First-principles data

Within r²SCAN, cubic ordered Mg$_{0.25}$Zn$_{0.75}$O (space group P$\bar{4}$3m) (at a pressure of 2 GPa) is found to have a volume of 11.7 Å³ per atom.
Within PBEsol+U, RbMoTeO6 (space group P312) is found to have a volume of 17.0 Å³ per atom.
tetragonal InGa$_{2}$P$_{3}$ (space group I$\bar{4}$m2) (+3% biaxial strain parallel to (001)) was studied in PBEsol, where its volume equals 22.4 Å³ per atom.
Within SevenNet-l3i5 (machine-learned potential), orthorhombic ordered In$_{0.75}$Ga$_{0.25}$P (space group Amm2) is found to have a volume of 26.5 Å³ per atom.